Crystal; Symmetry; Functional; Remark; Result
ZrPdCuIn; F-43m; RPA@r2SCAN; -; formation energy -0.56 eV per atom
HfZrMg4; Immm; r²SCAN; -; calculated energy gap 0.00 eV
Sn4Se5Te3; P3m1; vdW-DF2; doubtful: it includes the strain energy of another functional's geometry; formation energy 0.09 eV per atom
Ga3PtRu2; P4/mmm; MS-PBEl; -; volume 13.8 Å^3/atom